VASP (PBEsol with hybrid band edges) gives Cu2O, doped with 10^15 cm⁻³ Mg, grown at 600 °C with anion share 1 a log10 of the compensating charge per cm³ of 18.15.

HSE06 defect energies in mass action gives 4H-SiC, doped with 10^17.5 cm⁻³ Al, grown at 1200 °C with anion share 1 and 10^−1 bar of hydrogen, annealed at 1200 °C (remark: hydrogen from H2 or its compound with the anion, whichever gives it the lower chemical potential; an upper limit) a log10 of the compensating charge per cm³ of 12.

VASP (PBEsol with hybrid band edges) gives SnS, doped with 10^19 cm⁻³ Na, grown at 350 °C with anion share 1 (remark: an upper limit) a log10 of the compensating charge per cm³ of 12.